DFT results

Within PET-MAD scaled to r2SCAN, in a cluster expansion on structures that the potential relaxed and DFT didn't, TcGaSi (I4/mmm) (pair: Ga Si) (remark: or higher, for two elements that lie mostly apart) is found to have a temperature of full disorder by a learned potential's cluster expansion, scaled to DFT of 4000 K.